crystal, space group, system, functional, remark, result
Zr2PdCu3In2, P-4m2, -, HSEsol, -, density of states within about 0.4 eV of the Fermi level 0.214 states/eV per atom
Lu3InO6, R-3, -, HSE06, -, computed band gap 4.88 eV
V2Mo, I4/mmm, "(110) surface, 8.5 Å slab", mBEEF, doubtful: it includes the strain energy of another functional's geometry, surface energy 2.65 J/m2
Na2LiRhH6, Fm-3m, -, r2SCAN, -, shear modulus (Hill average) 35.33 GPa; Young's modulus (Hill average) 83.53 GPa; elastic constant C11 84.14 GPa; elastic constant C12 23.61 GPa; elastic constant C44 39.18 GPa; Poisson's ratio (Hill average) 0.182